Computed values

harmonic transition-state theory on RPBE//rev-vdW-DF2 run on surface decomposition of CH3Cl* to CH3* + Cl* on the Al termination of Al3Ta(110) finished: base-10 logarithm of the forward reaction rate constant in s⁻¹ at 200 °C = 5.1, base-10 logarithm of the forward reaction rate constant in s⁻¹ at 300 °C = 6.4, base-10 logarithm of the forward reaction rate constant in s⁻¹ at 400 °C = 7.4, log10 k_b (s⁻¹ per site, unit coverages) at 300 °C = -8.9, log10 of the reaction probability per gas-surface collision at 300 °C = -8.7
HSE06 on r2SCAN geometries run on In-Ga-Zn oxide (amorphous, 2:1:2 metal atomic ratio), In atom (neighbours O at 2.08, 2.10, 2.23, 2.30, 2.33 and 2.52 Å; nearest metal Zn at 3.13 Å; 3.67 Å from the defect) at an O vacancy (charge +1; the missing O was bonded to 2 In and 2 Zn; nearest metals In at 2.3 Å, In at 2.3 Å, Zn at 2.7 Å, Zn at 3.1 Å and In at 3.7 Å) (remark: a learned potential made the glass; it may ionize in a larger cell; this form is never the stable one in HSE06) finished: local s spin magnetization inside the PAW sphere = 0.007 electrons, p contribution to the atom's net spin in its projector augmented-wave (PAW) sphere = 0.001 electrons, local d spin magnetization in the PAW sphere = 0.000 electrons